First-principles data

We ran r²SCAN on monoclinic KTa₂Te₄ (space group C2/m, monoclinic) and found that its bulk modulus is 34 GPa. When orthorhombic Ca₃LaPd₄ (space group Amm2, orthorhombic) is calculated with r²SCAN, the density is 5.96 g/cm³, the energy above competing phases is -18 meV/atom, the cohesive energy is 4.07 eV/atom and the states at Fermi level is 0.39 per eV per atom. We ran r²SCAN on Na2Pt3Ga (space group R-3m) and found that its shear modulus is 53 GPa and its Young's modulus is 138 GPa. When CaMn₂O₄ marokite is calculated with r²SCAN, the lowest optical vibration at Γ is 92 cm⁻¹. We ran r²SCAN on tetragonal Ag₂GaAlTe₄ (space group I-4, tetragonal) and found that its formation energy is -0.39 eV per atom. We ran r²SCAN on a (100) slab of cubic SnBi (space group Fm-3m, cubic) and found that its work function is 4.16 eV. When Ho8NiCu8Pb7 (space group Cm) (no spin) is calculated with r²SCAN, the formation energy is -0.45 eV per atom. We ran r²SCAN on interstitial Se in AlZr4N3 (space group P63/mmc) and found that its volume that one added Se atom takes up is 7.9 Å³ and its change of the cell's net moment with one Se atom added is 0.00 μB.